Simulation summary

With r2SCAN, we obtain for Pca21 Al:HfO2 (12.5% Al on the cation sublattice, 3.12% compensating V_O on the O sublattice, dopants filling adjacent (001) cation planes in sequence) (Hf28Al4O62 cell at its equilibrium lattice parameters) (remark: not checked against measurements) an orientationally averaged ε_∞ of 4.47. Calculations on HfO2 in the tetragonal P42/nmc structure with Gd replacing 6.25% of the cations and F replacing 3.12% of the anions (fully relaxed, single Hf30Gd2O62F2 SQS) with HSE06 (remark: not checked against measurements; the tetragonal cell is distorted, and is tetragonal only on average) yield an orientationally averaged ε_∞ of 4.33. With r2SCAN+rVV10, we obtain for tetragonal (P42/nmc) Hf0.5Zr0.5O2 with Y on 6.25% of the cation sites and compensating vacancies on 1.56% of the O sites (clamped to the polar phase's (111) plane at +3% biaxial strain, in its own lowest orientation, one quasi-random Hf15Zr15Y2O63 cell) (remark: not checked against measurements; the tetragonal cell is distorted, and is tetragonal only on average) an orientationally averaged ε_∞ of 4.78. Calculations on tetragonal (P42/nmc) ZrO2 with Ba on 6.25% of the cation sites and W on 6.25% of the cation sites (stress-free, one quasi-random Zr28Ba2W2O64 cell) with PBEsol (remark: not checked against measurements; the tetragonal cell is distorted, and is tetragonal only on average) yield an orientationally averaged ε_∞ of 5.56. Calculations on 12.5 cat.% Y-doped tetragonal (P42/nmc) ZrO2 with charge-compensating vacancies on 3.12% of the oxygen sites and the dopants filling consecutive cation planes perpendicular to the c axis of the polar phase (Zr28Y4O62 cell at its equilibrium lattice parameters) with LDA (remark: the cell is held, and may deform if free) yield an orientationally averaged ε_∞ of 5.37. Calculations on ZrO2:Ce (3.12 cat%) in the monoclinic P21/c phase (fully relaxed, single Zr31CeO64 SQS) with HSE06 (remark: not checked against measurements) yield an orientationally averaged ε_∞ of 4.54. Calculations on charge-compensated In-doped tetragonal HfO2 (P42/nmc) with In on 6.25% of cation sites and vacancies on 1.56% of O sites (coherent with the (111) plane of the polar phase at +2% biaxial strain, in its own most stable orientation, one SQS supercell (Hf30In2O63)) with PBEsol (remark: not checked against measurements; the tetragonal cell is distorted, and is tetragonal only on average) yield an orientationally averaged ε_∞ of 5.06. With r2SCAN+rVV10, we obtain for charge-compensated Ca-doped tetragonal ZrO2 (P42/nmc) with Ca on 3.12% of cation sites and vacancies on 1.56% of O sites (coherent with the (111) plane of the polar phase at 0% biaxial strain, in its own most stable orientation, one SQS supercell (Zr31CaO63)) (remark: not checked against measurements) an orientationally averaged ε_∞ of 5.04. Calculations on polar orthorhombic (Pca21) ZrO2 with Mn on 9.38% of the cation sites and compensating vacancies on 4.69% of the O sites (stress-free, one quasi-random Zr29Mn3O61 cell) with HSE06 (remark: not checked against measurements; a more distorted form of the stress-free polar phase is lower) yield an orientationally averaged ε_∞ of 4.58. With r2SCAN, we obtain for tetragonal (P42/nmc) ZrO2 (clamped to the polar phase's (001) plane at -3% biaxial strain, in its own lowest orientation) (remark: not checked against measurements) an orientationally averaged ε_∞ of 5.07. With PBEsol, we obtain for polar orthorhombic (Pca21) ZrO2 with Gd on 3.12% of the cation sites and Ta on 3.12% of the cation sites (stress-free, one quasi-random Zr30GdTaO64 cell) (remark: not checked against measurements) an orientationally averaged ε_∞ of 5.52. Calculations on tetragonal (P42/nmc) HfO2 (clamped to the polar phase's (101) plane at -1% biaxial strain, in its own lowest orientation) with r2SCAN (remark: not checked against measurements) yield an orientationally averaged ε_∞ of 4.74. With HSE06, we obtain for t-phase HfO2 (space group P42/nmc) with 25 cation% Ge (fully relaxed, single Hf24Ge8O64 SQS) (remark: not checked against measurements; the tetragonal cell is distorted, and is tetragonal only on average; the cell is held, and may deform if free) an orientationally averaged ε_∞ of 4.27. Calculations on HfO2 with the monoclinic P21/c structure, Ni acceptors on 6.25% of the cation sublattice, O-site vacancies (3.12%) providing charge compensation (fully relaxed, single Hf30Ni2O62 SQS) with PBEsol (remark: not checked against measurements) yield an orientationally averaged ε_∞ of 5.01. With r2SCAN+rVV10, we obtain for t-phase Hf0.25Zr0.75O2 (space group P42/nmc) with 6.25 cation% Ce (fully relaxed, single Zr23Hf7Ce2O64 SQS) (remark: not checked against measurements) an orientationally averaged ε_∞ of 5.16. With r2SCAN+rVV10, we obtain for tetragonal (P42/nmc) HfO2 with Al on 3.12% of the cation sites and Nb on 3.12% of the cation sites (stress-free, one quasi-random Hf30AlNbO64 cell) (remark: not checked against measurements; the tetragonal cell is distorted, and is tetragonal only on average; the cell is held, and may deform if free) an orientationally averaged ε_∞ of 4.74. With r2SCAN+rVV10, we obtain for yttrium and tantalum co-doped ZrO2, monoclinic P21/c polymorph, 6.25% and 6.25% of cation sites respectively (fully relaxed, single Zr28Y2Ta2O64 SQS) (remark: not checked against measurements) an orientationally averaged ε_∞ of 4.88. With r2SCAN+rVV10, we obtain for monoclinic (P21/c) Hf0.5Zr0.5O2 with La on 3.12% of the cation sites and Ta on 3.12% of the cation sites (stress-free, one quasi-random Hf15Zr15LaTaO64 cell) (remark: not checked against measurements) an orientationally averaged ε_∞ of 4.77. With HSE06, we obtain for tetragonal (P42/nmc) Hf0.5Zr0.5O2 with Be on 3.12% of the cation sites and compensating vacancies on 1.56% of the O sites (stress-free, one quasi-random Zr16Hf15BeO63 cell) (remark: not checked against measurements; the tetragonal cell is distorted, and is tetragonal only on average; the cell is held, and may deform if free) an orientationally averaged ε_∞ of 4.50. Calculations on t-phase Hf0.5Zr0.5O2 (space group P42/nmc) with 6.25 cation% Ge (fully relaxed, single Hf15Zr15Ge2O64 SQS) with PBEsol (remark: not checked against measurements; the cell is held, and may deform if free) yield an orientationally averaged ε_∞ of 5.32. With PBEsol, we obtain for Y/Ta co-doped tetragonal ZrO2 (P42/nmc) with 6.25% Y and 6.25% Ta on the cation sites (coherent with the (001) plane of the polar phase at -2% biaxial strain, in its own most stable orientation, one SQS supercell (Zr28Y2Ta2O64)) (remark: not checked against measurements) an orientationally averaged ε_∞ of 5.55. With LDA, we obtain for P42/nmc tetragonal ZrO2:N (6.25% of anion sites) with charge-compensating V_O (3.12% of O sites) (Zr32O58N4 cell at its equilibrium lattice parameters) (remark: not checked against measurements) an orientationally averaged ε_∞ of 5.85. Calculations on cation-codoped polar orthorhombic Hf0.5Zr0.5O2 containing Ga (12.5% of cation sites) and Nb (12.5% of cation sites) (fully relaxed, single Hf12Zr12Ga4Nb4O64 SQS) with PBEsol (remark: not checked against measurements) yield an orientationally averaged ε_∞ of 5.49. With HSE06, we obtain for HfO2:Te (3.12 cat%) in the monoclinic P21/c phase (fully relaxed, single Hf31TeO64 SQS) (remark: not checked against measurements) an orientationally averaged ε_∞ of 4.32. Calculations on HfO2:C (3.12 cat%) in the monoclinic P21/c phase (fully relaxed, single Hf31CO64 SQS) with HSE06 (remark: not checked against measurements) yield an orientationally averaged ε_∞ of 4.19. Calculations on polar orthorhombic (Pca21) ZrO2 with Nb on 3.12% of the cation sites and N on 1.56% of the anion sites (stress-free, one quasi-random Zr31NbO63N cell) with r2SCAN+rVV10 (remark: not checked against measurements) yield an orientationally averaged ε_∞ of 5.16. With r2SCAN, we obtain for Ba/Nb co-doped tetragonal ZrO2 (P42/nmc) with 3.12% Ba and 6.25% Nb on the cation sites (fully relaxed, single Zr29Nb2BaO64 SQS) (remark: not checked against measurements; the tetragonal cell is distorted, and is tetragonal only on average; the cell is held, and may deform if free) an orientationally averaged ε_∞ of 5.10. With HSE06, we obtain for m-Hf0.5Zr0.5O2 (space group P21/c) with substitutional Al at 6.25% and Ge at 3.12% of cation sites plus charge-compensating vacancies at 1.56% of O sites (fully relaxed, single Zr15Hf14Al2GeO63 SQS) (remark: not checked against measurements) an orientationally averaged ε_∞ of 4.29. With LDA, we obtain for charge-compensated Ga/Sc co-doped polar orthorhombic ZrO2 (Pca2_1) with Ga on 6.25% and Sc on 6.25% of cation sites and vacancies on 3.12% of O sites (fully relaxed, single Zr28Ga2Sc2O62 SQS) (remark: not checked against measurements; the polar phase is strongly distorted) an orientationally averaged ε_∞ of 5.34. With r2SCAN, we obtain for vacancy-compensated Dy-doped Pca2₁ HfO2, Dy on 18.8% of cation sites and vacancies on 4.69% of O sites (fully relaxed, single Hf26Dy6O61 SQS) (remark: not checked against measurements; the polar phase is strongly distorted) an orientationally averaged ε_∞ of 4.55. With HSE06, we obtain for ZrO2 (Pca2₁) doped with Ce at 25% of the cation sublattice (fully relaxed, single Zr24Ce8O64 SQS) (remark: not checked against measurements; the polar phase is strongly distorted) an orientationally averaged ε_∞ of 4.91. Calculations on orthorhombic Pca2_1 HfO2:Zr with Zr on 75% of cation sites and the dopants put into adjacent cation planes in turn, the planes normal to the polar phase's c axis (Zr24Hf8O64 cell at its equilibrium lattice parameters) with LDA (remark: not checked against measurements) yield an orientationally averaged ε_∞ of 5.42.